[r2SCAN+rVV10] Si(111), with one H on each top Si atom, etch step Cl(g) → Cl (on the site's own Si), with none of the surface's bonds parted (the first reaction of Cl• near the Si-Si back bond of (*Si)3SiCl), 1.15 nm² cell (remark: its electronic state is in doubt; the etchant has already bound at the start; the saddle may be that of another motion): Si-Cl separation at the saddle point (bond formed in the reaction) = 2.58 Å, lower bound on the imaginary frequency of the first-order saddle point = 149 cm-1
[r2SCAN+rVV10] amorphous SiO2 with 4.1 OH per nm², etch step (*O)2SiF2 + Cl2(g) → (*O)SiClF2 + *OCl (Cl2 breaking the Si-O back bond; once the site has reacted with 1 HF), at the Si that starts bonded to F at 1.57, F at 1.58, O at 1.61 and O at 1.61 Å, whose 1.61 Å bond breaks, 1.45 nm² cell (remark: one patch of a glass that a learned potential made; one site of one small amorphous model; the surface is metastable, as it has a lower form): Si-Cl distance at the transition state (a bond that the reaction forms) = 2.75 Å, O-Cl distance at the transition state (a bond that the reaction forms) = 1.90 Å, TS bond distance of the Cl–Cl bond cleaved in the reaction = 2.31 Å, silicon–oxygen separation in the transition state for the bond that breaks = 2.98 Å